DFT results

transition state of the gas-phase protolysis Pt(MeCp)(CH3)3 + CH3SH → Pt(CH3S)(CH3)3 + MeCpH, singlet path; MeCpH: 1-methylcyclopentadiene / ωB97X-D3(BJ) / magnitude of the imaginary vibrational frequency 966 cm^-1 / d(C–S) of the additional bond between the reactants 4.46 angstrom / Mayer bond index of the additional C–S bond joining the two reactants 0.13 / Hirshfeld charge of the first reactant fragment 0.04 e
amorphous In-Zn oxide (In:Zn = 1:1), O atom (of those within 4 Å) whose 1s level changes most at an O vacancy (charge +2) / r²SCAN ΔSCF (remark: not checked against measurements; a learned potential made the glass; some sites aren't minima in HSE06; some sites include a lasting rearrangement of the glass) / site-to-site variation (1σ) in the O 1s core-level shift across 32 sites 0.39 eV